{"compound": "Sc₃O₄", "space_group": "Fd3̄m", "method": "DFT-PBEsol", "incompressibility [GPa]": 171}
{"compound": "sillimanite (Al2SiO5)", "space_group": "Pnma", "experiment": "bulk modulus 175.1 GPa (sillimanite, single crystal, Voigt average of single-crystal stiffnesses, Brillouin scattering)", "method": "r2SCAN, Reuss's bound at 300 K", "BR (300 K, r2SCAN) [GPa]": 164.1}